Computed values

crystal & symmetry & functional & B$_{0}$ [GPa] & measured \\
\hline
CaTl$_{2}$Bi & P4/mmm & r2SCAN+rVV10 & 38 & - \\
Gd$_{3}$YV$_{4}$O$_{16}$ & C222 & r2SCAN+U & 135 & - \\
PbBrCl & Pnma & r2SCAN+rVV10 & 36 & - \\
Mn2Rh & Cmcm & r2SCAN meta-GGA & 135 & - \\
YSc2O4 & Pm & r2SCAN meta-GGA & 166 & - \\
Mg$_{2}$GaPN$_{4}$ & Pc & r2SCAN+rVV10 & 174 & - \\
Sc$_{3}$Mg$_{2}$Zr & P4/mmm & r2SCAN meta-GGA & 57 & - \\
InSbSe & Pm & r2SCAN meta-GGA & 16 & - \\
Hf$_{2}$TiN$_{2}$ & C2/m & r2SCAN meta-GGA & 218 & - \\
Cd$_{2}$SnGeN$_{4}$ & Pmn2$_{1}$ & r2SCAN meta-GGA & 145 & - \\
ilmenite-type MnSnO$_{3}$ & R$\bar{3}$ & r2SCAN meta-GGA & 161 & MnSnO3 (perovskite structure, Pnma): bulk modulus = 196 GPa (powder, isothermal, zero-pressure value from 7-20 GPa data, derivative assumed 4, static compression) \\
MgGe$_{2}$Sb$_{2}$ & Cmcm & r2SCAN+rVV10 & 41 & - \\
MgMn$_{2}$ & P6$_{3}$/mmc & r2SCAN meta-GGA & 53 & - \\
Sr$_{4}$Ta$_{2}$O$_{9}$ & P$\bar{3}$c1 & r2SCAN+rVV10 & 110 & - \\
Pb$_{2}$O$_{3}$ & P2$_{1}$/c & r2SCAN meta-GGA & 78 & - \\
PbTi3O7 & P21/m & r2SCAN meta-GGA & 151 & - \\
Zn$_{5}$Te$_{4}$S & Imm2 & r2SCAN+rVV10 & 56 & - \\
SrC4O4 & I4/mcm & r2SCAN meta-GGA & 64 & - \\
Fe$_{2}$Ni$_{9}$Sb & P$\bar{3}$m1 & r2SCAN meta-GGA & 197 & - \\
scheelite-type RbTcO$_{4}$ & - & r2SCAN meta-GGA & 22 & - \\
Ga$_{11}$O$_{15}$N & P1 & r2SCAN meta-GGA & 198 & - \\
BaAl$_{2}$Sb$_{2}$O$_{7}$ & R32 & r2SCAN meta-GGA & 61 & - \\
Ca$_{7}$Sn$_{3}$N$_{2}$ & Cmmm & r2SCAN meta-GGA & 51 & - \\
KCu$_{2}$TaSe$_{4}$ & Ama2 & r2SCAN+rVV10 & 27 & - \\